[r²SCAN] NbAuAl (space group I4mm): reflectance (450 nm) = 57 %, reflectance (550 nm) = 51 %, reflectance (633 nm) = 55 %, reflectance (650 nm) = 56 %
[r²SCAN] Hf4InGaC2 (space group P-6m2): reflectance (450 nm) = 46 %, reflectance (550 nm) = 48 %, reflectance (633 nm) = 52 %, reflectance (650 nm) = 52 %
[r²SCAN] Pd5Pt5In2 (space group C2/m): reflectance (450 nm) = 60 %, reflectance (550 nm) = 64 %, reflectance (633 nm) = 66 %, reflectance (650 nm) = 67 %
[r²SCAN] CoB (space group Cmcm): reflectance (450 nm) = 49 %, reflectance (550 nm) = 54 %, reflectance (633 nm) = 53 %, reflectance (650 nm) = 52 %
[r²SCAN] Y4Pd2Ag (space group R-3m): reflectance (450 nm) = 35 %, reflectance (550 nm) = 45 %, reflectance (633 nm) = 53 %, reflectance (650 nm) = 55 %
[r2SCAN+rVV10] La6Sb3Se2S (space group C2/m): reflectance (450 nm) = 32 %, reflectance (550 nm) = 29 %, reflectance (633 nm) = 27 %, reflectance (650 nm) = 27 %
[r²SCAN] Ca3Mg7Zn4 (space group C2/m): reflectance (450 nm) = 69 %, reflectance (550 nm) = 75 %, reflectance (633 nm) = 80 %, reflectance (650 nm) = 80 %
[r²SCAN] Rh2PdSb (space group P4/mmm): reflectance (450 nm) = 64 %, reflectance (550 nm) = 65 %, reflectance (633 nm) = 66 %, reflectance (650 nm) = 66 %
[r²SCAN] Sr2Au3Al4Sb (space group P-4m2): reflectance (450 nm) = 50 %, reflectance (550 nm) = 51 %, reflectance (633 nm) = 51 %, reflectance (650 nm) = 53 %
[r²SCAN] VNi15Sn4 (space group P4/mmm): reflectance (450 nm) = 56 %, reflectance (550 nm) = 65 %, reflectance (633 nm) = 67 %, reflectance (650 nm) = 68 %
[r²SCAN] NpRh2Ge2 (space group I4/mmm): reflectance (450 nm) = 46 %, reflectance (550 nm) = 45 %, reflectance (633 nm) = 49 %, reflectance (650 nm) = 49 %
[r²SCAN] ScRhSb (space group Pnma): reflectance (450 nm) = 44 %, reflectance (550 nm) = 45 %, reflectance (633 nm) = 43 %, reflectance (650 nm) = 43 %